* CdZnS2 (P-4m2), on the lattice of CdZnSe2: GGA-PBEsol computed band gap 1.0 eV